Calculated properties

We ran r2SCAN meta-GGA on Ba2LiNaH6 (space group P4mm) and found that its volume per atom is 16.2 Å^3/atom.